Calculated properties

Formula; Symmetry; Theory; Remark; Result
SnSi6C2Ge5; R3m; DFT-r2SCAN; -; atomic volume 18.9 A^3/atom
Sc2LuMg3N3O3; #12; AM05; doubtful: it includes the strain energy of another functional's geometry; E_f -2.35 eV/atom